DFT results

formula; symmetry; theory; remark; formation energy per atom [eV/atom]
PbBeZnSe3; P3m1; HSE06 hybrid DFT; -; -0.61
K2Na3Br5; C2/m; DFT-LDA; doubtful: it includes the strain energy of another functional's geometry; -1.85